{"formula": "interstitial H near SiO2-covered polar faces of Al0.25Ga0.75N", "case": "1.5 Å into a-SiO2 from interface 1, where SiO2 meets the metal-polar (0001) face of Al0.25Ga0.75N, +1 charge: 1 N neighbour(s), -1 charge: 1 Al neighbour(s)", "xc": "HISS", "remark": "one site in one model; its depth differs with its charge; the same calculation in HSE06 missed its lab check", "+1/-1 trap level above the Al0.25Ga0.75N valence band edge [eV]": 2.98}
{"formula": "nitrogen vacancy with an added hydrogen atom near the interface of Si3N4 deposited on the polar faces of Al0.25Ga0.75N", "case": "1.4 Å inside Al0.25Ga0.75N from interface 1, where its (0001) metal face meets Si3N4", "xc": "r2SCAN", "remark": "one site in one model; one charge is only metastable; the same calculation in HSE06 missed its lab check", "0/-1 trap level above the Al0.25Ga0.75N valence band edge [eV]": 3.48, "-1/-2 trap level above the Al0.25Ga0.75N valence band edge [eV]": 3.79}